low-density amorphous InGaZnO4 (5.53 g/cm³), O atom (bonded to 2 In and 1 Zn; to 3 In and 1 Zn without the defect; 3.77 Å from the defect) at an O vacancy (charge 0; the missing O was bonded to 2 In and 1 Ga; nearest metals In at 1.9 Å, In at 2.0 Å, Ga at 2.9 Å, Zn at 3.9 Å and Zn at 4.0 Å) | LAK on r2SCAN geometries (remark: such values missed their lab check; a learned potential made the glass) | nuclear quadrupole coupling constant C_Q of ¹⁷O: 5.38 MHz
Ge (space group #227), pure shear stress on the (111) plane in the [-1-12] direction | RPBE (remark: past the first instability in r2SCAN) | shear stress based on instantaneous area at a shear strain γ of 24.5%: 7.27 GPa | shear stress based on instantaneous area at a shear strain γ of 26.2%: 7.12 GPa | shear stress based on instantaneous area at a shear strain γ of 28%: 6.68 GPa
CCHCC on Mo(110) | RPBE//rev-vdW-DF2 (remark: the same calculation in rev-vdW-DF2 missed its lab check) | E_f (vs. CH4(g), H2(g)): 4.93 eV
otherwise clean Si(001)-2×1, reaction SiH2Cl* → SiH2* + Cl* (decomposition of an adsorbed fragment; the group's Cl moves to a surface Si atom that is three or more bonds from its site, and its Si atom bonds to a surface Si atom that is two bonds from its site) at the two atoms of one dimer (Ge-SiH2Cl and Ge-Cl), 2.36 nm² cell | r2SCAN+rVV10 (remark: a state with two lone dangling bonds may have a lower, spin-polarized form) | change in zero-point energy on reaction: 0.00 eV
gas-phase dissociation PhCOOH → Ph + HOCO, parent molecule: benzoic acid | B2GP-PLYP-D3(BJ)//ωB97X-D3(BJ) (remark: not checked against measurements) | bond dissociation energy D_0: 4.62 eV
the reaction Ta(CH3O)2(NH3)* → Ta(CH3OH)(CH3O)(NH2)* on N-terminated ε-TaN(10-11) | r2SCAN+rVV10//rev-vdW-DF2 (remark: the same calculation in rev-vdW-DF2 missed its lab check) | intrinsic activation energy of the surface step, from the adsorbed reactant: 1.29 eV
Ir(111) with one fcc-bound O atom per four top-layer Ir atoms (2×2 periodicity), C atom (in C2H3O; bonded to 3 H and C) of reacted acetic acid (split into C2H3O (on Ir and O) and OH (on Ir)), coverage 0.98 × 10¹⁴ cm⁻² | r2SCAN+rVV10 (remark: other products may be lower) | length of the C–H bond: 1.09 angstrom | C–C bond length: 1.49 angstrom | perpendicular height above the outermost heavy atom of the adsorbate-free substrate: 2.9 angstrom
a-SiO2 slab with 4.1 surface OH per nm², reaction [C2H3O2]* + Ti(NMe2)4 → NMe2* + [C2H3O2]Ti(NMe2)3 (Ti(NMe2)4 = tetrakis(dimethylamido)titanium) at a full inhibitor layer of acetic acid (bound by AcOH + OH* → C2H3O2* + H2O; 3.4 per nm²), less one molecule per cell,, supercell area 1.45 nm², p_gas = 10 Pa | transition-state theory on rev-vdW-DF2//r2SCAN+rVV10 (remark: not checked against measurements; an unconfirmed saddle; one patch of a glass that a learned potential made; the separated products may be too high; the slab has a lower form; with estimated vibrations) | log10 of the net rate per site in s⁻¹ at 150 °C, ignoring competing reactions: -8.6 | log10 of the net rate per site in s⁻¹ at 250 °C, ignoring competing reactions: -8.2 | log10 of the net rate per site in s⁻¹ at 350 °C, ignoring competing reactions: -7.9